Computed values

At the PBEsol level, a neutral Te vacancy (VTe) (next to 2 Bi and 1 Sb) in a sheet of Bi2Sb2SeTe5 (cell size N_atoms = 20) shows a height between the outermost atoms of 7.410 Å, a mean outward shift of the defect site's first shell of neighbours of -0.083 Å and a largest shift of a host atom of 0.164 Å.
According to PBE, a neutral S vacancy (VS) in a sheet of hafnium disulfide (HfS2) (cell size N_atoms = 36) has a height between the outermost atoms of 3.116 Å, a mean outward shift of the defect site's first shell of neighbours of 0.394 Å and a largest shift of a host atom of 0.394 Å.
At the LDA level, a neutral Hf vacancy (next to 1 S and 5 Se) in a sheet of HfSSe (27-atom cell) shows a height between the outermost atoms of 3.275 Å, a mean outward shift of the defect site's first shell of neighbours of -0.347 Å and a largest shift of a host atom of 2.101 Å.
According to rVV10, a nanosheet of boron arsenide (BAs) [Fmm2] (number of layers: 3) (remark: doubtful) has a height between the outermost atoms of 7.818 Å and a mean spacing of the layers of 3.909 Å.